LC-ωPBE predicts that Pb2(VO)3(SeO3)5 in Pnma (on the r2SCAN+U structure) has a calculated E$_g$ of 9.59 eV. Measurements on Pb2(VO)3(SeO3)5 (orthorhombic) find a band gap of 3.14 eV.